DFT results

PBE+U run on K2MgNiF6 (P4/mmm) finished: maximum local spin moment = 1.830 Bohr magnetons